We ran r2SCAN on neutral Se on the Sn site (Se_Sn) (site 3 of 3) in monoclinic Sn5CdSe6 in C2/m (supercell of 36 atoms) and found that its average outward displacement of the defect's nearest neighbors is 0.204 Å and its maximum host-atom displacement is 1.017 Å.

We ran BEEF-vdW on a (001)-oriented orthorhombic CuMo5Nb6 surface in Immm (t_film = 6.7 Å) (remark: doubtful: it includes the strain energy of another functional's geometry) and found that its surface energy is 2.79 J m⁻².

When a (100)-oriented film of BiRh2La2 (approximately 8 Å thick, indexed in the ordered unit cell, with Nd on the outermost La sites) is calculated with PBEsol, the work function Φ is 3.04 eV.

When Ti substituting for Ca (Ti_Ca) in tetragonal PtZnCaGe2 in I-4m2 (1 out of 5) is calculated with r2SCAN+SOC (remark: doubtful: it includes the strain energy of another functional's geometry), the substitutional energy is 2.17 eV.

We ran r2SCAN+rVV10 on a (10-11)-oriented hexagonal Zr2N2Se surface in P6_3/mmc (t_film = 9.2 Å) and found that its surface energy is 1.97 J m⁻².

When neutral Fe on the Ge site (Fe_Ge) in tetragonal Fe6GeSi in P4/mmm (vs. pure elements, 32 atoms/cell) is calculated with PBEsol, the formation energy is 1.19 eV.

When neutral Bi on the Ag site (Bi_Ag) (site 2 of 2) in hexagonal BiAg6Mg in P-6m2 (vs. pure elements, 24 atoms/cell) is calculated with HSE06 (remark: doubtful: it includes the strain energy of another functional's geometry), the formation energy is 0.49 eV.

When hexagonal Ga2Cu2ZrY in P-6m2 is calculated with PET-OMat-S (machine-learned potential), the E_form is -0.50 eV/atom.

When cubic NiMo3 in Pm-3n is calculated with PBEsol, the atomic volume is 14.1 A^3/atom.

We ran r2SCAN on Ge substituting for Ga (Ge_Ga) in tetragonal GaNi2O4 in I4_1/amd (1 out of 4) and found that its substitutional energy is 0.02 eV.

We ran HSE06 on the (10-10) surface of NiAl5 in P-3m1 (9.8 Å film) and found that its N(E) within ~0.2 eV of EF is 0.342 states/eV per atom.

We ran HSE06 on the (001) surface of VGa2Al8 in P-1 (20.8 Å film) (remark: doubtful: it includes the strain energy of another functional's geometry) and found that its surface energy is 1.01 J m⁻².

We ran SevenNet-l3i5 (machine-learned potential) on a (110)-oriented tetragonal Al4Ni2PtRu surface in P4mm (t_film = 6.4 Å) and found that its surface energy is 1.59 J m⁻².

When BaCu3O4 in Cmmm is calculated with r2SCAN+D3(BJ), the calculated largest eigenvalue gap in the neighborhood of the Fermi level is 0.481 eV and the calculated ε(lowest unoccupied) − ε(highest occupied) is 0.481 eV.

When a (10-10)-oriented hexagonal Sn2Al3RhLa3 surface in P-62m (t_film = 6.4 Å) is calculated with rev-vdW-DF2 (remark: doubtful: it includes the strain energy of another functional's geometry), the surface energy is 0.96 J m⁻².

When the (010) surface of Ga2Al3P3Sb2 in Imm2 (10.1 Å film) is calculated with PET-OMat-S (machine-learned potential), the surface energy is 0.71 J m⁻².